First-principles data

[a mean-field microkinetic model on optB88-vdW//rev-vdW-DF2 (worse than guessing on published processes)] CpRh(η4-C4H6)/NH3 thermal ALD process for Rh on Rh(111), doses: 10 Pa for 2 s then 100 Pa for 10 s, with 5 s purges (remark: this model missed its lab check; the precursor already loosens a ligand as it lands; the model has no sink for the precursor's carbon, so any that stays limits growth; no growth of Rh, with solid C favoured; that may be false, as this functional puts deposition too far uphill; not yet steady): net growth per cycle (GPC) of Rh at 100 °C = 0.011 atoms/nm², net growth per cycle (GPC) of Rh at 300 °C = 0.0050 atoms/nm²
[a mean-field microkinetic model on RPBE//rev-vdW-DF2 (worse than guessing on published processes)] thermal ALD of RhSi on Si-terminated MnP-type RhSi(011) (axes b < a < c) from Rh(acac)(CO)2, then SiH2I2, doses: 10 Pa for 2 s then 100 Pa for 10 s, with 5 s purges, acac: acetylacetonate (remark: this model missed its lab check; growth from the precursor alone may be false; the precursor already loosens a ligand as it lands; the model has no sink for the precursor's carbon, so any that stays limits growth; some by-products' volatility is assumed; self-limited growth, with solid SiO2 favoured): net growth per cycle (GPC) of Rh at 400 °C = 1.7 atoms/nm², net growth per cycle (GPC) of Si at 400 °C = 1.6 atoms/nm²